- Sn5In36CuNi17Na (space group P1), (010) facet: r2SCAN adsorption energy of whole CO2 in r2SCAN -0.09 eV